Computed values

With PBE0-D3(BJ)//ωB97X-D3(BJ), we obtain for the gas-phase dissociative electron attachment e⁻ + CF2CFCF2 → CF2=C=CF2⁻ + F (parent molecule: pentafluoroallyl radical) (remark: not checked against measurements) a thermodynamic threshold (T = 0 K) of 2.24 eV. With ωB97M-V//ωB97X-D3(BJ), we obtain for the gas-phase ion-pair formation e⁻ + GeH2Ph → GeH2⁻ + Ph⁺ + e⁻ (remark: not checked against measurements) a thermodynamic threshold (T = 0 K) of 9.65 eV. Calculations on the gas-phase dissociative ionization e⁻ + SbS2 → SbS⁺ + S + 2 e⁻ with ωB97M-V//ωB97X-D3(BJ) (remark: not checked against measurements) yield a thermodynamic threshold (T = 0 K) of 10.08 eV. With r²SCAN-D4//ωB97X-D3(BJ), we obtain for the gas-phase dissociative electron attachment e⁻ + Rh(CO)(PF3) → Rh(PF3)⁻ + CO (remark: not checked against measurements) a thermodynamic threshold (T = 0 K) of 0.43 eV. Calculations on the gas-phase ion-pair formation e⁻ + GeMe(NH2) → Ge(NH2)⁺ + CH3⁻ + e⁻ with CCSD(T)//ωB97X-D3(BJ) (remark: not checked against measurements) yield a thermodynamic threshold (T = 0 K) of 9.54 eV. With PBE0-D3(BJ)//ωB97X-D3(BJ), we obtain for the gas-phase dissociative electron attachment e⁻ + Hf(CH2Ph)Cl3 → Hf(CH2Ph)Cl2⁻ (rearranged) + Cl (remark: not checked against measurements) a thermodynamic threshold (T = 0 K) of 3.40 eV. With B2GP-PLYP-D3(BJ)//ωB97X-D3(BJ), we obtain for the dissociation of an isolated InH3(NH3) molecule into InH2(NH3) and H⁻ upon capture of a free electron (remark: not checked against measurements) a thermodynamic threshold (T = 0 K) of 2.58 eV. With ωB97M-V//ωB97X-D3(BJ), we obtain for the gas-phase dissociative ionization e⁻ + Ru(dmbd)(CO)2 → Ru(CO)2⁺ + dmbd + 2 e⁻ (dmbd: 2,3-dimethylbutadiene) (remark: not checked against measurements) a thermodynamic threshold (T = 0 K) of 9.96 eV. With r²SCAN-D4//ωB97X-D3(BJ), we obtain for the gas-phase ion-pair formation e⁻ + GeMe3(Me-amd) → GeMe2(Me-amd)⁺ + CH3⁻ + e⁻ (Me-amd: N,N'-dimethylacetamidinato) (remark: not checked against measurements) a thermodynamic threshold (T = 0 K) of 7.62 eV. Calculations on the gas-phase dissociative electron attachment e⁻ + SeH(OMe) → SeH + OCH3⁻ with CCSD(T)//ωB97X-D3(BJ) (remark: not checked against measurements) yield a thermodynamic threshold (T = 0 K) of 0.64 eV. With PBE0-D3(BJ)//ωB97X-D3(BJ), we obtain for the gas-phase dissociative ionization e⁻ + W(OMe) → W + OCH3⁺ (rearranged) + 2 e⁻ (remark: not checked against measurements; includes a large, rough spin-orbit shift; a ground state's spin is unsure) a thermodynamic threshold (T = 0 K) of 10.91 eV. Calculations on the gas-phase dissociative ionization e⁻ + SiH3(dmae) → SiH2(dmae)⁺ + H + 2 e⁻ (dmae: 2-dimethylaminoethoxo) with PBE0-D3(BJ)//ωB97X-D3(BJ) (remark: not checked against measurements) yield a thermodynamic threshold (T = 0 K) of 8.13 eV. Calculations on the gas-phase ion-pair dissociation e⁻ + HfCl3(OSiH3) → HfCl2(OSiH3)⁺ + Cl⁻ + e⁻ with CCSD(T)//ωB97X-D3(BJ) (remark: not checked against measurements) yield a thermodynamic threshold (T = 0 K) of 9.03 eV. With B2GP-PLYP-D3(BJ)//ωB97X-D3(BJ), we obtain for the polar dissociation of an isolated CHF2CH2 molecule to CHF2⁺ and CH2⁻ by electron impact (parent molecule: 2,2-difluoroethyl radical) (remark: not checked against measurements) a thermodynamic threshold (T = 0 K) of 12.47 eV. With r²SCAN-D4//ωB97X-D3(BJ), we obtain for the gas-phase dissociative electron attachment e⁻ + GeFCl3 → GeFCl2⁻ + Cl (remark: not checked against measurements) a thermodynamic threshold (T = 0 K) of 0.08 eV. With PBE0-D3(BJ)//ωB97X-D3(BJ), we obtain for the gas-phase dissociative ionization e⁻ + SiMe3(CH2Ph) → SiMe2(CH2Ph)⁺ (rearranged) + CH3 + 2 e⁻ (remark: not checked against measurements) a thermodynamic threshold (T = 0 K) of 9.59 eV.